tetragonal BaGaAlSe<sub>4</sub> [#125], biaxially strained by -0.75% in the (001) plane by PBEsol => ΔE vs. the undeformed cell 0.798 meV per atom, mean in-plane normal stress in the tension-positive convention -0.466 GPa
hexagonal K<sub>2</sub>NaBi [#194], biaxially strained by -3% in the (0001) plane by r2SCAN-L => ΔE vs. the undeformed cell 8.332 meV per atom, mean in-plane normal stress in the tension-positive convention -1.175 GPa
orthorhombic CsRb<sub>2</sub>MgBr<sub>5</sub> [#71], biaxially strained by +1.5% in the (100) plane by PET-MAD-S 1.6+D3(BJ) (machine-learned potential) => ΔE vs. the undeformed cell 1.896 meV per atom, mean in-plane normal stress in the tension-positive convention 0.545 GPa
orthorhombic InVO<sub>4</sub>, +1.6% axial strain in the [100] direction by r2SCAN => ΔE vs. the undeformed cell 1.626 meV per atom, stress along the uniaxial loading direction (positive for tension) 2.423 GPa
MgHg3S2Te2 [Pm], +1.6% biaxial strain in the (001) plane by r2SCAN => ΔE vs. the undeformed cell 2.777 meV per atom, mean in-plane normal stress in the tension-positive convention 0.939 GPa
h-BN [#194], -1.5% axial strain in the [1-100] direction by GFN1-xTB (tight binding) => ΔE vs. the undeformed cell 5.094 meV per atom, stress along the uniaxial loading direction (positive for tension) -11.73 GPa
Ge5SSeTe3 [Cm, #8], +2% isotropic strain within the (001) plane by r2SCAN+SOC => ΔE vs. the undeformed cell 3.211 meV per atom, mean in-plane normal stress in the tension-positive convention 0.956 GPa
monoclinic RbTaSCl<sub>4</sub> [#5], biaxially strained by -2% in the (010) plane by r2SCAN => ΔE vs. the undeformed cell 1.766 meV per atom, mean in-plane normal stress in the tension-positive convention -0.522 GPa
orthorhombic CdSnPAs [#24], biaxially strained by +2% in the (100) plane by N12 => ΔE vs. the undeformed cell 4.715 meV per atom, mean in-plane normal stress in the tension-positive convention 1.470 GPa
MgCdPbZnSe4 [I-4], +2% uniaxial strain along [110] by vdW-DF2 => ΔE vs. the undeformed cell 0.726 meV per atom, stress along the uniaxial loading direction (positive for tension) 0.364 GPa
KAuSe2 [P4/mbm], -2% biaxial strain in the (100) plane by r2SCAN => ΔE vs. the undeformed cell 4.787 meV per atom, mean in-plane normal stress in the tension-positive convention -1.398 GPa
KTlPb2Cl6 [R3], +2% biaxial strain in the (10-10) plane by r2SCAN => ΔE vs. the undeformed cell 1.441 meV per atom, mean in-plane normal stress in the tension-positive convention 0.356 GPa
rhombohedral MgCd<sub>4</sub>Te<sub>5</sub> [#160], +2.25% strain along [1-100], no Poisson relaxation by r2SCAN => ΔE vs. the undeformed cell 3.407 meV per atom, stress along the uniaxial loading direction (positive for tension) 1.365 GPa
trigonal Ba<sub>3</sub>OS<sub>2</sub> [#164], +0.8% axial strain in the [1-100] direction by PBEsol => ΔE vs. the undeformed cell 0.249 meV per atom, stress along the uniaxial loading direction (positive for tension) 0.358 GPa
rock-salt GaN [Fm-3m], +2% uniaxial strain along [001], other dimensions held by GFN1-xTB (tight binding) => ΔE vs. the undeformed cell 2.632 meV per atom, stress along the uniaxial loading direction (positive for tension) 3.344 GPa
InGa2BP4 [R3m], -0.5% biaxial strain in the (0001) plane by LDA => ΔE vs. the undeformed cell 0.549 meV per atom, mean in-plane normal stress in the tension-positive convention -0.952 GPa